Simulation summary

Calculations on a Hf_Ca center in tetragonal Ca-Mg-Sn compound CaMgSn₆ [P4/mmm] (1 in 4) with BEEF-vdW yield a N(E) within ~0.4 eV of EF of 0.465 states/eV per atom.
Calculations on Bi substituting for In in α′-Ag3In [Pm-3m] (1 in 8) with MS1 (remark: doubtful: it includes the strain energy of another functional's geometry) yield a ΔE_sub of 0.69 eV.
With HSE06, we obtain for rhombohedral GaGeSb [R3̄m] (remark: doubtful: it includes the strain energy of another functional's geometry) a formation energy of -0.07 eV atom⁻¹.
With PBEsol+SOC, we obtain for a (0 1 0)-oriented surface of monoclinic cobalt manganese sulfide (CoMnS₃) [P2₁/m] (6.5 Å film) (remark: doubtful) a net spin moment of 0.05 μB/atom.
With BEEF-vdW, we obtain for Se substituting for O (site 2 of 2) in fergusonite LaNbO4 [C2/c] (1 in 16) (remark: doubtful: it includes the strain energy of another functional's geometry) a ΔE_sub of 4.70 eV.
With PBEsol, we obtain for a tetragonal Ru-Ir-Co compound RuIr₂Co(1 1 0) slab [P4/mmm] (7.5 Å film) a N(E) within ~0.2 eV of EF of 1.260 states/eV per atom, a spin polarization near the Fermi level of -15.54 % and a largest local spin magnetic moment μ_spin of 1.467 μ_B.
Calculations on a (0 1 0)-oriented surface of monoclinic lanthanum scandium titanium oxide (La₂ScTiO₆) [P2₁/c] (5.7 Å film) with HSE06 yield an EA of 1.74 eV.
Calculations on Rh substituting for Sn in rock-salt SnSe [Fm-3m] (1 in 27) with PBEsol (remark: doubtful) yield a M_tot per cell of 0.250 μ_B and a largest local spin magnetic moment μ_spin of 0.122 μ_B.
With MACE-MPA-0 (machine-learned potential), we obtain for monoclinic FeMnPtPd₂Ni₃ [Pm] a bulk elastic modulus of 169 GPa.
Calculations on a Cu_P⁰ center in orthorhombic MgCuPI [Pmm2] (32-atom cell) with LAK yield a N(E) within ~0.4 eV of EF of 0.372 states/eV per atom.
Calculations on W substituting for Mo (next to 8 Ta) in Ta5Mo4 [P-3m1] (1 in 16) with PBEsol yield a N(E) within ~0.4 eV of EF of 0.787 states/eV per atom.
Calculations on Mn3P [Cmcm] with PBEsol (remark: not the ground state) yield a net spin moment of 0.34 μB/atom.